{"compound": "GaB2P3", "space_group": "P3m1", "method": "r2SCAN", "theoretical Eg (direct) [eV]": 1.531}
{"compound": "SrBa2S3", "space_group": "P-3m1", "method": "r2SCAN", "volume [A^3/atom]": 31.2}
{"compound": "CuGeAsSe", "space_group": "R3m", "method": "r2SCAN", "theoretical bandgap energy [eV]": 0.00}
{"compound": "ordered Cd0.2Zn0.8S0.6Te0.4", "space_group": "Imm2", "method": "PBEsol", "lowest Γ-point phonon frequency excluding acoustic modes (imaginary reported as negative) [cm-1]": 35.78}
{"compound": "CdBeGeS2O2", "space_group": "C2", "method": "PBEsol", "average high-frequency dielectric constant": 5.462, "directionally averaged long-wavelength refractive index": 2.337}
{"compound": "IF3", "space_group": "Cmc21", "method": "PBEsol+D3", "remark": "doubtful", "theoretical Eg (direct) [eV]": 1.117}
{"compound": "CuAgSr2", "space_group": "R3m", "method": "LDA", "remark": "doubtful: it includes the strain energy of another functional's geometry", "ΔEf [eV/atom]": -0.11}
{"compound": "NiPt4", "space_group": "I4/m", "method": "r2SCAN", "volume [A^3/atom]": 14.5}